Computed values

1. cyclic CH(CH2CH3)CH2CH2CH2CH2 adsorbed on Al-terminated NiAl(100): detailed balance with unit sticking on optB88-vdW//rev-vdW-DF2 (remark: the same calculation in rev-vdW-DF2 missed its lab check on binding energies) lg(k_des/s⁻¹) at T = 200 °C 9.8, lg(k_des/s⁻¹) at T = 300 °C 10.9, lg(k_des/s⁻¹) at T = 400 °C 11.7